Computed values

Within r²SCAN + dilute-defect thermodynamics, trimolybdenum silicide (Pm3̄n) (0.2 at% Mo above stoichiometry) (remark: this method missed its lab check on diffusion in compounds) is found to have a Q_eff (E_f + E_m) for diffusion via Mo vacancies at 300 °C of 3.92 eV, a Q_eff (E_f + E_m) for diffusion via Si vacancies at 300 °C of 6.20 eV, an apparent diffusion activation energy at 300 °C, Mo antisite–vacancy complex mechanism, formation plus migration of 5.59 eV, an apparent diffusion activation energy at 300 °C, Si antisite–vacancy complex mechanism, formation plus migration of 7.84 eV, an effective activation energy for divacancy-mediated diffusion at 300 °C (formation + migration) of 6.16 eV and an Arrhenius activation energy of diffusion by Mo interstitials at 300 °C, including defect formation and migration of 7.99 eV.

Mo₃Al₈ (C2/m) (off-stoichiometric, +0.2 at.% Al, cell angle beta = 101 deg) was studied in PBEsol + dilute-defect thermodynamics (remark: the same calculation in r2SCAN missed its lab check on diffusion in compounds; a lower path may exist), where its effective activation energy for Mo vacancy-mediated diffusion along the a axis at 300 °C (formation + migration) equals 4.54 eV, its effective activation energy for diffusion along a via the Al antisite-vacancy pair at 300 °C (formation + migration) equals 5.37 eV, its effective activation energy for diffusion along a via the Mo antisite-vacancy pair at 300 °C (formation + migration) equals 7.35 eV, its effective activation energy for divacancy-mediated diffusion along the a axis at 300 °C (formation + migration) equals 5.91 eV and its total effective diffusion barrier (formation + migration) for Mo_i along [100] at 300 °C equals 7.49 eV.